Hg displaced from its lattice site in GaAs at −2.5% strain
functional: DFT (PBEsol)
pair's relaxation volume: -10.6 Å³